Calculated properties

Formula, System, Theory, Quadrupolar coupling constant CQ of ¹¹⁵In [MHz], Voronoi spin population of the atom [electrons]
bixbyite indium oxide, "Sn replacing In neighboring Mg replacing In, charge +1, spin 1/2, on the In site with 6 O at a mean 2.18 Å and the In site with 6 O at a mean 2.19 Å, about C1 symmetry, nucleus: In with 6 O at 2.13 to 2.27 Å, 4.64 Å from the atom with the most spin", r2SCAN on HSE06 geometries, 83.9, 0.002